We ran r2SCAN with HSE06 band edges on a Cd vacancy defect (VCd) in CdGa$_4$P$_4$S [R3m] (remark: further charges may be stable) and found that its 0–0 transition energy for electron capture starting from charge state -1 is 1.56 eV, its reorganization energy for electron capture by the q = -1 defect is 0.41 eV, its average phonon energy ⟨ħω⟩ for electron trapping at a defect of charge -1 is 21 meV, its lower bound on the HR factor for electron capture at charge -1 is 19.0, its classical NMP barrier (e⁻ capture, initial charge state -1) is 0.82 eV and its luminescence band maximum for radiative capture of an electron by the defect with charge -1 is 1.16 eV.
We ran r2SCAN with HSE06 band edges on S vacancy in Cd3BeS4 [P-43m] and found that its E$_{ZPL}$ (hole capture, initial charge +1) is 1.54 eV, its lattice reorganization energy λ (h⁺ capture, initial q = +1) is 1.27 eV, its ⟨ħω⟩ (h⁺ capture, initial q = +1) is 13 meV, its lower bound to the Huang-Rhys S factor for hole capture at a centre in charge state +1 is 99.6 and its classical barrier ΔE$_b$ for non-radiative hole capture in the +1 charge state is 0.01 eV.